[DFT-PBEsol] Ga2Al3As3Sb2 [Imm2], (100) surface, 4.1 Å film: calculated lowest direct band-gap energy E_dir = 0.927 eV
[hybrid DFT (HSE06)] K3Na3Bi2 [P3m1]: calculated lowest direct band-gap energy E_dir = 0.336 eV